Calculated properties

At the rMS-RPBEl level, Ba2Y2Si2O (space group I4/mmm) shows a formation energy of -1.25 eV per atom. At the r²SCAN level, Hf2Zr2RuRh3 (space group P1) shows a volume of 17.7 Å³ per atom. According to GGA-PBEsol, TiMnO4 (space group P21/c) ((001) in-plane biaxial strain of +2%) has a volume of 10.0 Å³ per atom. According to MS1, Rh3IrAl4 (space group P4/mmm) has a formation energy of -1.17 eV per atom.